- orthorhombic Si₃GeSn₂ (Imm2), +1% isotropic strain within the (001) plane: MACE-MPA-0 (machine-learned potential) volume 25.4 Å³ per atom
- rhombohedral TaVGe₂ (R3̄m): TPSS net spin moment 0.29 Bohr magnetons per atom